Simulation summary

MnPdP (P4/nmm), (100) face, 9.1 Å thick film; LDA (remark: doubtful: it includes the strain energy of another functional's geometry); E_surf: 2.23 J m-2
Bi2O2ClBr (P4mm), sheet, 1 layer; rev-vdW-DF2; energy of cleavage: 0.33 J m-2